DFT results

We ran GGA-PBE on the (001) surface of Ti4VCN4 [Immm] (7.4 Å film) and found that its DOS near E$_F$ (about ±0.2 eV) is 0.597 states/eV per atom. We ran DFT-LDA on the (110) surface of tetragonal PtNiSi$_2$ [P4mm] (9.2 Å thick) and found that its DOS near E$_F$ (about ±0.2 eV) is 0.212 states/eV per atom. We ran GGA-PBEsol on monoclinic Ge$_3$Sn [C2/m] and found that its DOS near E$_F$ (about ±0.2 eV) is 0.099 states/eV per atom. When a (110) slab of elemental iron (about 8 Å thick, with ruthenium in place of the outermost iron) is calculated with WC, the DOS near E$_F$ (about ±0.2 eV) is 1.313 states/eV per atom, the spin polarization P close to the Fermi level is 2.34 % and the largest atomic spin magnetic moment is 2.490 Bohr magnetons. We ran PBE+D3(BJ) on a sheet of PdTaNbSe6 [Cm] (2 layers) and found that its DOS near E$_F$ (about ±0.2 eV) is 0.187 states/eV per atom. When the (001) surface of monoclinic VPtNi [C2/c] (8.5 Å thick) is calculated with AM05, the DOS near E$_F$ (about ±0.2 eV) is 1.115 states/eV per atom. When the (11$\bar{2}$0) surface of rhombohedral HfNbCN [R3m] (9.4 Å thick) is calculated with DFT-LDA (remark: doubtful), the DOS near E$_F$ (about ±0.2 eV) is 0.289 states/eV per atom. When the (100) surface of EuPd2Si2 [I4/mmm] (4.2 Å film) is calculated with GGA-PBEsol (remark: doubtful), the DOS near E$_F$ (about ±0.2 eV) is 1.083 states/eV per atom and the spin polarization P close to the Fermi level is 30.48 %.